[r2SCAN] GeHf2Mn3 (10-12) surface in P63/mmc: electron work function = 3.48 eV